HfCo5 (space group F-43m), Ni_Co center (16-fold site), 1/20 substitution
functional: DFT-LDA
density of states within about 0.4 eV of the Fermi level: 1.385 states/eV per atom
spin polarisation near the Fermi level: -66.78 %
net spin moment of the cell: 24.96 μB
largest spin moment on one atom: 1.658 μB

Ru2CuAl3 (space group P4/mmm)
functional: hybrid DFT (HSE06)
density of states within about 0.4 eV of the Fermi level: 0.216 states/eV per atom

CaLaPt4 (space group F-43m)
functional: r²SCAN+rVV10
density of states within about 0.4 eV of the Fermi level: 0.560 states/eV per atom

BaSrBiF2 (space group I4mm)
functional: DFT (r2SCAN)
density of states within about 0.4 eV of the Fermi level: 0.171 states/eV per atom